DFT results

r²SCAN gives tetragonal scheelite VBiO<sub>4</sub>(001) surface (I4<sub>1</sub>/a) (top layer 2 O, then BiV) an outer atoms move out from slab middle (O) of -0.10 Å. r²SCAN gives Co<sub>2</sub>NbB(011) surface (P2<sub>1</sub>/c) (top layer Co, then B) an outer atoms move out from slab middle (Co) of -0.13 Å. r²SCAN predicts that MgCl<sub>2</sub>O<sub>8</sub>(001) surface (P2<sub>1</sub>/c) (top layer half a layer of O, then half a layer of O, half a layer of Cl, half a layer of O, half a layer of O and Mg) has an outer atoms move out from slab middle (O) of -1.28 Å. r²SCAN gives MnP-type ZrTe(101) surface (top layer Te, then Te and 2 Zr) an outer atoms move out from slab middle (Te) of 0.01 Å. r²SCAN+rVV10 gives BiSnK<sub>2</sub>(010) surface (Pbcm) (top layer K, then Bi) an outer atoms move out from slab middle (K) of -0.26 Å. r²SCAN gives La<sub>2</sub>Si<sub>2</sub>O<sub>7</sub>(31-1) surface (C2/m) (top layer Si, then LaO) an outer atoms move out from slab middle (Si) of -1.09 Å. r²SCAN gives Al<sub>2</sub>Pt<sub>2</sub>Sr(103) surface (I4/mmm) (top layer Al, then Pt) an outer atoms move out from slab middle (Al) of -0.17 Å. r²SCAN+rVV10 gives the (01-11) surface plane of merenskyite (PdTe<sub>2</sub>) (top layer Te, then Pd) an outer atoms move out from slab middle (Te) of -0.20 Å. r²SCAN gives Rh<sub>4</sub>Mg(101) surface (I4/m) (top layer half a layer of Mg, then Rh) an outer atoms move out from slab middle (Mg) of 0.01 Å. r²SCAN+rVV10 predicts that Bi<sub>2</sub>TlCl<sub>7</sub>(100) surface (P-1) (top layer Cl, then Tl (out of TlCl) and Cl) has an outer atoms move out from slab middle (Cl) of 0.00 Å. r²SCAN gives Nb<sub>2</sub>BaO<sub>6</sub>(001) surface (Pmma) (top layer 2 O, then Nb<sub>2</sub>O<sub>2</sub>) an outer atoms move out from slab middle (O) of 0.13 Å. r²SCAN predicts that CrLa<sub>3</sub>N<sub>5</sub>(100) surface (I4/mcm) (top layer La, then 2 N) (remark: The ionisation energy lies outside the usual range, so it may be wrong) has an outer atoms move out from slab middle (La) of -0.35 Å. r²SCAN predicts that RhAuS<sub>2</sub>(01-15) surface (R-3m) (top layer half a layer of Au, then S) has an outer atoms move out from slab middle (Au) of -1.16 Å. r²SCAN predicts that the (103) surface plane of Rh2HoGe2 (I4/mmm) (terminated by Rh over Ge) has an outer atoms move out from slab middle (Rh) of -0.37 Å. r²SCAN gives Cu<sub>2</sub>Mg<sub>2</sub>Ca<sub>3</sub>As<sub>4</sub>(0001) surface (P-3m1) (top layer Mg, then As) an outer atoms move out from slab middle (Mg) of -0.12 Å. r²SCAN+rVV10 gives C<sub>6</sub>H<sub>2</sub>Cl<sub>3</sub>OTl(20-1) surface (C2/c) (top layer Cl, then TlHOCl) an outer atoms move out from slab middle (Cl) of -0.06 Å. r²SCAN gives the (001) surface of La4Pt2Bi (Cmcm) (ending in half a plane of LaBi over La) an outer atoms move out from slab middle (La) of -0.06 Å and an outer atoms move out from slab middle (Bi) of -0.32 Å. r²SCAN gives NiPr(001) surface (Cmcm) (top layer NiPr, then NiPr) an outer atoms move out from slab middle (Pr) of -0.03 Å and an outer atoms move out from slab middle (Ni) of -0.30 Å. r²SCAN gives Be<sub>3</sub>N<sub>2</sub>(10-11) surface (P6<sub>3</sub>/mmc) (top layer half a layer of N, then 2 Be) an outer atoms move out from slab middle (N) of -0.19 Å. r²SCAN+U predicts that the (001) surface of SrV3O7 (Pmmn) (ending in Sr over 2 O, O and 2 V) has an outer atoms move out from slab middle (Sr) of -0.65 Å. r²SCAN predicts that AgSrAsO<sub>4</sub>(010) surface (Cmcm) (top layer half a layer of O, then Ag) has an outer atoms move out from slab middle (O) of -0.18 Å. r²SCAN predicts that CrB-type YGe(001) surface (Cmcm) (top layer YGe, then YGe) has an outer atoms move out from slab middle (Y) of 0.03 Å and an outer atoms move out from slab middle (Ge) of 0.10 Å. r²SCAN predicts that Sn<sub>2</sub>AuPtBa(001) surface (P4/nmm) (top layer half a layer of Au, then Sn) has an outer atoms move out from slab middle (Au) of -0.51 Å. r²SCAN gives orthorhombic Pt<sub>3</sub>Si(011) surface (top layer Pt, then PtSi) an outer atoms move out from slab middle (Pt) of -0.30 Å. r²SCAN gives the (001) surface of Ba2Ca2Ni3C5 (C2/m) (ending in Ba over C) an outer atoms move out from slab middle (Ba) of -0.06 Å. r²SCAN+U gives BaMn<sub>3</sub>P<sub>4</sub>O<sub>14</sub>(100) surface (P2<sub>1</sub>/c) (top layer half a layer of MnO<sub>2</sub>, then O) an outer atoms move out from slab middle (Mn) of -0.33 Å and an outer atoms move out from slab middle (O) of 0.39 Å. r²SCAN+rVV10 gives SiTe<sub>2</sub>(110) surface (I-42d) (top layer SiTe<sub>2</sub>, then SiTe<sub>2</sub>) an outer atoms move out from slab middle (Si) of -0.44 Å. r²SCAN+rVV10 gives the (101) surface of Ge5Te4Se (C2/m) (ending in Ge5Te4Se over Ge5Te4Se) an outer atoms move out from slab middle (Ge) of -0.13 Å, an outer atoms move out from slab middle (Te) of 0.12 Å and an outer atoms move out from slab middle (Se) of -0.12 Å. r²SCAN gives Pd<sub>2</sub>Ca<sub>5</sub>(110) surface (C2/c) (top layer Ca, then Pd) an outer atoms move out from slab middle (Ca) of -0.46 Å. r²SCAN gives the (101) surface of MnAl (Pmma) (ending in half a plane of Al over half a plane of Al and Mn) an outer atoms move out from slab middle (Al) of -0.13 Å. r²SCAN gives AgMg<sub>2</sub>Ca(001) surface (Cmcm) (top layer Mg, then CaAg) an outer atoms move out from slab middle (Mg) of -0.14 Å. r²SCAN gives alpha-PbO2-type ZnF<sub>2</sub>(001) surface (top layer F, then Zn) an outer atoms move out from slab middle (F) of -0.06 Å.